Simulation summary

crystal; space group; functional; calculated band gap with spin-orbit coupling [eV]; density [g/cm³]; energy above competing phases [meV/atom]
PbZn11Mo12O48; C2; r²SCANh; 2.30; 5.89; 26